{"formula": "Si: silicon with 1 C and 2 Si added, in charge state +2, structure 3ec8ce", "xc": "PBEsol", "energy referenced to the starting point [eV]": -0.35}